## Pd2GeSi (P4/mmm, no. 123)
DFT-PBE results
near-Fermi-level density of states (DOS, window half-width ≈ 0.2 eV): 0.481 states/eV per atom
average band velocity magnitude at E_F: 6.622 10⁵ m/s

## Ti2AlC (P63/mmc, no. 194), same cell size and shape as V2AlC
BLYP results
near-Fermi-level density of states (DOS, window half-width ≈ 0.2 eV): 0.381 states/eV per atom

## Mn4N (Pm-3m, no. 221)
PW91 results
remark: doubtful
near-Fermi-level density of states (DOS, window half-width ≈ 0.2 eV): 0.947 states/eV per atom
spin polarization P close to the Fermi level: 59.71 %
maximum site-projected spin moment: 2.853 Bohr magnetons
expt.: ordered moment 3.8 μB (for Mn, 1a site)

## ZrTi2MoN4 (R3m), +1.12% shear strain between [0001] and [1-100]
DFT-r2SCAN results
near-Fermi-level density of states (DOS, window half-width ≈ 0.2 eV): 0.446 states/eV per atom

## Ni4NbGe3 (Pm)
LAK results
near-Fermi-level density of states (DOS, window half-width ≈ 0.2 eV): 0.555 states/eV per atom

## TiCoPtAl (Pmmm, no. 47), (001) in-plane biaxial strain of -1.6%
DFT-PBE results
near-Fermi-level density of states (DOS, window half-width ≈ 0.2 eV): 0.750 states/eV per atom
average band velocity magnitude at E_F: 3.116 10⁵ m/s
spin polarization P close to the Fermi level: 22.95 %
maximum site-projected spin moment: 0.861 Bohr magnetons
strain energy per atom: 7.441 meV per atom
average in-plane stress (σ_xx + σ_yy)/2 (tensile > 0): -4.901 GPa

## SrCa6Cd (P4/mmm), +1.6% biaxial strain in the (001) plane, other dimensions held
DFT-PBEsol results
near-Fermi-level density of states (DOS, window half-width ≈ 0.2 eV): 1.070 states/eV per atom
strain energy per atom: 2.028 meV per atom
average in-plane stress (σ_xx + σ_yy)/2 (tensile > 0): 0.615 GPa

## La2RuAlO6 (I4/m, no. 87)
DFT-PBE results
near-Fermi-level density of states (DOS, window half-width ≈ 0.2 eV): 0.429 states/eV per atom
spin polarization P close to the Fermi level: -89.48 %
maximum site-projected spin moment: 0.543 Bohr magnetons

## CuSbCl2I2 (P3m1), at 1 GPa
r2SCAN+D4 results
near-Fermi-level density of states (DOS, window half-width ≈ 0.2 eV): 0.619 states/eV per atom

## Ta3Zn (Pmm2, no. 25)
DFT-PBE results
near-Fermi-level density of states (DOS, window half-width ≈ 0.2 eV): 0.897 states/eV per atom
average band velocity magnitude at E_F: 3.005 10⁵ m/s

## Zr3NbC4 (R-3m, no. 166)
WC results
near-Fermi-level density of states (DOS, window half-width ≈ 0.2 eV): 0.274 states/eV per atom

## NiIn2 (I4/mmm, no. 139)
DFT-PBEsol results
near-Fermi-level density of states (DOS, window half-width ≈ 0.2 eV): 0.580 states/eV per atom